Calculated properties

compound, space group, functional, incompressibility [GPa], experiment
NbRhCo4, F-43m, PET-OMat-S (machine-learned potential), 196, -
CaInO6I, P312, PET-MAD-S 1.6 (machine-learned potential), 97, -
WSi5C6, C222, PET-OMat-S (machine-learned potential), 200, -
Hf2TiNbGe2, P-4m2, PBEsol, 155, -
Al4InNAs4, Imm2, PBEsol, 79, -
CdHgZn4S4Se2, Cm, Stillinger-Weber (force field), 72, -
Zn3S2Te, P3m1, PBEsol, 65, -
Sc4Ir2Cu, R-3m, PBEsol, 123, -
In2Al2P3Sb, R3m, PBEsol, 66, -
InBP2, Pmc21, PET-OMAD-S (machine-learned potential), 100, -
BeMgSn2Sb4, I-42m, rVV10, 41, -
Na3As, P63/mmc, PBEsol, 24, bulk modulus = 24.5 GPa (α)